First-principles data

| Compound | Symmetry | Functional | Result |
|---|---|---|---|
| hexagonal K2SiF6 | P63mc | r²SCAN | average on-site force constant of K 40 N/m; average on-site force constant of Si 643 N/m; average on-site force constant of F 175 N/m |
| MgFeRhO4 | P4122 | r2SCAN+U | average on-site force constant of Mg 184 N/m; average on-site force constant of Fe 229 N/m; average on-site force constant of Rh 504 N/m; average on-site force constant of O 221 N/m |
| antifluorite Be2C | - | r²SCAN | average on-site force constant of Be 211 N/m; average on-site force constant of C 324 N/m |
| KAs4O6I | P6/mmm | r2SCAN+rVV10 | average on-site force constant of K 19 N/m; average on-site force constant of As 364 N/m; average on-site force constant of O 233 N/m; average on-site force constant of I 35 N/m |
| TlAcI | R-3m | r2SCAN+rVV10 | average on-site force constant of Tl 100 N/m; average on-site force constant of Ac 88 N/m; average on-site force constant of I 38 N/m |
| MnGa2SeS3 | P1 | r²SCAN | average on-site force constant of Mn 108 N/m; average on-site force constant of Ga 175 N/m; average on-site force constant of Se 136 N/m; average on-site force constant of S 143 N/m |
| β1-PdZn | - | r²SCAN | average on-site force constant of Pd 124 N/m; average on-site force constant of Zn 105 N/m |
| 3R-CuRhO2 | - | r²SCAN | average on-site force constant of Cu 174 N/m; average on-site force constant of Rh 504 N/m; average on-site force constant of O 281 N/m |
| EuCuSF | P4/nmm | r²SCAN | average on-site force constant of Eu 110 N/m; average on-site force constant of Cu 37 N/m; average on-site force constant of S 97 N/m; average on-site force constant of F 84 N/m |
| Hf2CN | R-3m | r²SCAN | average on-site force constant of Hf 258 N/m; average on-site force constant of C 255 N/m; average on-site force constant of N 186 N/m |
| trechmannite (AgAsS2) | - | r²SCAN | average on-site force constant of Ag 34 N/m; average on-site force constant of As 172 N/m; average on-site force constant of S 119 N/m |
| KC3O5N4H | P-1 | r²SCAN | average on-site force constant of K 34 N/m; average on-site force constant of C 805 N/m; average on-site force constant of O 393 N/m; average on-site force constant of N 727 N/m; average on-site force constant of H 233 N/m |